## HfO2(-111) (monoclinic), bare then modified, O ⟶ 2 F at 5.3 nm⁻², recoil ejection of HfF4 from the surface, single trajectory, E_recoil = 15.76 eV, HfF4 with its bridging ligands kicked collectively along the outward normal, 3 Hf–O + 1 Hf–F + 4 F–Hf bonds to the surface, Hf depth 1.86 Å below the top atom, cell area 1.31 nm², 0 K, leaving fragment = kicked atoms + ligands still attached − any lost
r²SCAN molecular dynamics results
remark: may be off, as the trajectory didn't conserve energy well
restoring force on the departing fragment at 153.32 fs: 1.61 eV/Å
restoring force on the departing fragment at 189.13 fs: 0.99 eV/Å
restoring force on the departing fragment at 228.13 fs: 0.83 eV/Å
restoring force on the departing fragment at 272.27 fs: 0.30 eV/Å